Calculations on LiCu₅Be(BF₄)F₁₂ (No. 2) with r2SCAN+rVV10 (remark: the magnetic order is undecided) yield a magnetic moment per atom of 0.04 μB per atom.
Calculations on Tl₂Zn₃SeS₄ (No. 160) with r2SCAN+rVV10 yield a volume per atom of 22.1 Å3/atom.
Calculations on SrMnAsF (P4/nmm) with HSE06 yield a calculated E_gap of 1.86 eV.
Calculations on LaCu₄AuP₂ (No. 123) with r²SCAN yield a density ρ of 7.92 g/cc, a decomposition energy ΔEd (compound minus competing phases) of 98 meV atom⁻¹ and a DOS(EF) of 0.34 per eV per atom.
With PBEsol, we obtain for NaTiTaS₄ (No. 10) a volume per atom of 19.7 Å3/atom.
In the lab, Na2MoO4 (Fd-3m) shows a formation enthalpy of -1468.1 kJ/mol (298 K). With r²SCAN, we obtain for γ-sodium molybdate a heat of formation of -2.20 eV atom⁻¹.
Calculations on Mo₂P₃ (No. 187) with a learned potential, Reuss's bound at 300 K, on a structure that the potential relaxed and DFT didn't yield a bulk modulus in the Reuss approximation at 300 K computed with a machine-learned force field of 166.3 GPa.
With r2SCAN+rVV10, we obtain for Hg2CdSe (P4/mmm) a heat of formation of -0.15 eV atom⁻¹.
Calculations on Rb₂SnTe₅ (No. 140) with r2SCAN+rVV10 yield a volume per atom of 36.5 Å3/atom.
With at 0 K, r2SCAN+rVV10, we obtain for LiMg₂AlTe₄ (No. 82) a largest clamped electro-optic coefficient of 1.72 pm/V, a n³r^S in the optimum orientation of 20.9 pm/V and a maximum ratio of clamped n³r to the dielectric constant in the field direction of 2.80 pm/V.
Calculations on Bi2GeO5 (Cmc21) (temperature: 300) with Boltzmann equation in PET-MAD, on a structure that the potential relaxed and DFT didn't yield a coherence (tunnelling) conductivity normalised to total κL at 300 K (BTE, MLIP force constants) of 26 %, a 4-phonon scattering normalised by total scattering for heat-transporting modes at 300 K (phonon Boltzmann equation, MLFF) of 13 % and a phonon mean free path at 50% cumulative lattice thermal conductivity at 300 K (BTE, machine-learning potential) of 6.3 nm.
With r²SCAN, we obtain for LiSbS₂ (No. 166) a density ρ of 3.92 g/cc, a decomposition energy ΔEd (compound minus competing phases) of 60 meV atom⁻¹ and an energy of cohesion of 3.23 eV atom⁻¹.